Simulation summary

Within HSE06, the vacancy-vacancy pair (V_O–V_O) in baddeleyite-type HfO2 (defect charge -3, S = 1/2, O positions (4 × Hf, d_avg = 2.20 Å) and (4 × Hf, d_avg = 2.20 Å), approx. point symmetry -1 (Ci)) is found to have a total net spin on hafnium atoms of 0.75 electrons and a total net spin on oxygen atoms of 0.25 electrons.